| crystal | space group | functional | ΔH_f [eV/atom] |
|---|---|---|---|
| WIr2 | C2/m, #12 | DFT (PBEsol) | -0.2 |
| Zn5Sc3 | Cmmm | DFT (r2SCAN) | -0.3 |
| MgCu2SiS4 | I-42m, #121 | DFT-LDA | -0.9 |
| MgLa2SiSe6 | R-3, #148 | SevenNet-0 (machine-learned potential) | -1.2 |